- HfO2 (Pca2_1), palladium-for-hafnium substitution (Pd_Hf): DD-RSH-CAM nearest-neighbour Pd–O distance, charge state -4 2.06 Å, Pd displacement from the ideal lattice site, charge state -4 1.15 Å
- tetragonal rutile SnO2, palladium-for-tin substitution (Pd_Sn): DFT-r2SCAN nearest-neighbour Pd–O distance, charge state +1 1.98 Å, Pd displacement from the ideal lattice site, charge state +1 0.00 Å, nearest-neighbour Pd–O distance, charge state 0 2.01 Å, Pd displacement from the ideal lattice site, charge state 0 0.00 Å
- α-quartz SiO2 (P3221), interstitial Pd: DD-RSH-CAM nearest-neighbour Pd–O distance, charge state +2 2.11 Å, nearest-neighbour Pd–O distance, charge state +1 2.13 Å, nearest-neighbour Pd–O distance, charge state 0 2.34 Å, nearest-neighbour Pd–Si distance, charge state -1 2.23 Å, nearest-neighbour Pd–Si distance, charge state -2 2.24 Å
- bixbyite In2O3 (Ia-3), palladium-for-indium substitution (Pd_In), on the 8a site with 6 O neighbours at a mean 2.18 Å: DFT-r2SCAN nearest-neighbour Pd–O distance, charge state +1 2.03 Å, Pd displacement from the ideal lattice site, charge state +1 0.00 Å, nearest-neighbour Pd–O distance, charge state 0 2.06 Å, Pd displacement from the ideal lattice site, charge state 0 0.00 Å
- alpha-SnO, palladium-for-tin substitution (Pd_Sn): DFT-HSE06 (remark: this charge state isn't settled) nearest-neighbour Pd–O distance, charge state -2 2.37 Å, Pd displacement from the ideal lattice site, charge state -2 1.52 Å
- α-Ga2O3 (R-3c), palladium-for-gallium substitution (Pd_Ga): DFT-r2SCAN (remark: this charge state isn't settled) nearest-neighbour Pd–O distance, charge state +2 1.98 Å, Pd displacement from the ideal lattice site, charge state +2 0.15 Å
- rutile (TiO2), palladium-for-titanium substitution (Pd_Ti): DFT-r2SCAN nearest-neighbour Pd–O distance, charge state -4 2.06 Å, Pd displacement from the ideal lattice site, charge state -4 0.01 Å
- α-Al2O3 (R-3c), Pd on Al's site: DFT-HSE06 nearest-neighbour Pd–O distance, charge state +1 1.96 Å, Pd displacement from the ideal lattice site, charge state +1 0.09 Å, nearest-neighbour Pd–O distance, charge state 0 1.97 Å, Pd displacement from the ideal lattice site, charge state 0 0.03 Å, nearest-neighbour Pd–O distance, charge state -1 2.06 Å, Pd displacement from the ideal lattice site, charge state -1 0.05 Å